Simulation summary

GaCuRuSc [F-43m]
functional: DFT (r2SCAN)
average QTAIM charge of Sc: 1.50 e
average QTAIM charge of Ru: -1.18 e
average QTAIM charge of Cu: -0.39 e
average QTAIM charge of Ga: 0.07 e